DFT results

crystal	case	method	remark	result
the aqueous cleavage of the Sn-O bond of Sn(CH3)(OH)2-OSn(OH)2CH3 (a cluster model of a tin-oxo resist) by acid hydrolysis with H3O⁺	3 further explicit waters, etchant at 1 mol/L, hydrolysis	ωB97M-V/SMD//B3LYP-D4	this method missed its lab check; no saddle was found, so a constrained structure stands in for it; includes the metal's uptake of water; the metal may hold too few waters; forms with a further bridge, which can be much lower, were left out	electronic energy of the transition state relative to the separated reactants (Sn-O breaks) -86.9 kJ/mol
non-crystalline InGaZnO4 formed by cooling at 270 kelvin per picosecond	O atom (bonded to 1 In and 2 Ga; 3.77 Å from the defect) at an O vacancy (charge +2; the missing O was bonded to 2 Ga and 1 Zn; nearest metals Ga at 2.1 Å, Ga at 2.7 Å, Zn at 2.7 Å, Ga at 3.4 Å and Zn at 3.9 Å)	LAK on r2SCAN geometries	such values missed their lab check; a learned potential made the glass	quadrupole coupling C_Q of ¹⁷O 5.14 MHz
free-standing (-101) slab of monoclinic (P21/c) HfO2 with 8 cation layers	peroxo groups on both surfaces from 1 additional O per 35 Å² on each	r2SCAN+rVV10	not checked against measurements	mean bond length in cation layer 1 (counted from the surface, mean of both faces) 2.077 Å; mean bond length in cation layer 2 (counted from the surface, mean of both faces) 2.125 Å; mean bond length in cation layer 3 (counted from the surface, mean of both faces) 2.127 Å; mean bond length in cation layer 4 (counted from the surface, mean of both faces) 2.125 Å
MoO2Cl2* → MoOCl2* + O* on Mo(110) precovered with 6.2 O/nm²	slab cell with a surface area of 1.12 nm²	harmonic transition-state theory on optB88-vdW//rev-vdW-DF2	the same calculation in rev-vdW-DF2 missed its lab check on clean surfaces' barriers; the layer rearranges into a higher form than its reference, and a lower one may exist	log10 of the reaction probability per collision from the gas (300 °C, if the layer doesn't block it) 0.0